First-principles data

When C11H14N4O5 (space group P-1) is calculated with r2SCAN+rVV10, the average net Bader charge per C atom is 0.76 e, the average net Bader charge per H atom is 0.23 e, the average net Bader charge per O atom is -1.25 e and the average net Bader charge per N atom is -1.32 e.

We ran r2SCAN+rVV10 on europium oxybromide (EuOBr) (space group P4/nmm, tetragonal) and found that its average net Bader charge per Eu atom is 2.02 e, its average net Bader charge per O atom is -1.28 e and its average net Bader charge per Br atom is -0.74 e.